Si-I (001), 16.3 Å thick hydrogen-passivated film by HSE06@PBE => electron affinity χ 3.67 eV
TeI, chlorine substituting for iodine (2-fold site) in a sheet, substituted fraction x = 1/16 by PBE+D3(BJ) => electron affinity χ 4.60 eV
rhombohedral Al2PSb (11-20) (R3m, No. 160), 4.1 Å thick film by WC => electron affinity χ 3.57 eV
orthorhombic GaTeCl (Pnnm, No. 58), 2D slab, 2 layers thick by PBE+D3(BJ) => electron affinity χ 4.25 eV
orthorhombic AlGaPAs (010) (Pmc21, No. 26), 13.6 Å thick film by PBE => electron affinity χ 3.96 eV
H2CdO2 (P-3m1), sheet, 4 layers by r2SCAN+D3(BJ) => electron affinity χ 2.09 eV
rhombohedral SnBiSbTe4 (R3m, No. 160), 2D slab, 2 layers thick by PBE (remark: doubtful) => electron affinity χ 4.31 eV
monoclinic HfSe2 (001) (P21/c, No. 14), 6.5 Å thick film by PBE => electron affinity χ 4.85 eV
monoclinic Bi4Sb2Te9 (C2/m, No. 12), 2D slab, 2 layers thick by r2SCAN+rVV10 => electron affinity χ 4.39 eV
4H-CdI2, 2D slab, 3 layers thick by HSE06@PBE => electron affinity χ 3.72 eV
HfZrO4 (Cmmm), (010) surface, 10.4 Å film by PBE => electron affinity χ 4.05 eV
beta-Si3N4 (0001) (P63/m, No. 176), 4.4 Å thick film by HSE06@PBE => electron affinity χ 4.15 eV; vs experiment: Si3N4 (amorphous): electron affinity 2.1 eV
Sb2Se2Te (R-3m), sheet, 3 layers by PBE+D3(BJ) => electron affinity χ 4.65 eV
α-PbO2-type GeO2 (Pbcn), (100) surface, 6.6 Å film by PBE => electron affinity χ 6.48 eV
CuPt-ordered InGaP2 (11-20) (R3m, No. 160), 6.0 Å thick film by LDA => electron affinity χ 5.01 eV
rhombohedral AlBNSb (11-20) (R3m, No. 160), 6.8 Å thick film by PBEsol => electron affinity χ 4.05 eV
rhombohedral CdCl2 (R-3m, No. 166), 2D slab, 1L by LDA => electron affinity χ 4.27 eV
WSTe, 2D slab by HSE06@PBE (remark: doubtful) => electron affinity χ 4.13 eV
Hf2S3Se, sheet by LDA => electron affinity χ 5.38 eV
Ga2TeS, 2D slab by vdW-DF (remark: doubtful) => electron affinity χ 4.10 eV
wurtzite SiGe (11-20), 9.9 Å thick hydrogen-passivated film by LDA => electron affinity χ 3.34 eV
rhombohedral MgScAlO4 (11-20) (R3m, No. 160), 8.1 Å thick film by PBE => electron affinity χ 1.88 eV
tetragonal InAlN2 (110) (I-42d, No. 122), 10.1 Å thick film by PBE => electron affinity χ 4.34 eV
Sn4SeS7 (P3m1), sheet, 1 layer by optB86b-vdW (remark: doubtful) => electron affinity χ 5.33 eV